DFT results

Mn2HfZrO6 [R3]; HSE06; calculated VBM–CBM gap 4.5 eV